Compound	Space group	Case	Method	Result
SnSi₂₃O₄₈	C2/m, No. 12	-	r2SCAN0	density ρ 4.54 g/cc; E_compound − E_competing phases 158 meV/atom
Al₄ZnNb₁₀	I4/m, No. 87	-	r²SCAN	density ρ 7.05 g/cc; E_compound − E_competing phases 159 meV/atom; crystal binding energy relative to isolated atoms 5.51 eV atom⁻¹; electronic DOS g(EF) 0.62 per eV per atom
TaInF₆	R3̄, No. 148	-	r²SCAN	density ρ 5.23 g/cc; E_compound − E_competing phases -62 meV/atom; crystal binding energy relative to isolated atoms 5.09 eV atom⁻¹
Cu4In4PTe7	F-43m	(111) surface	r²SCAN	surface formation energy 0.4 J m⁻²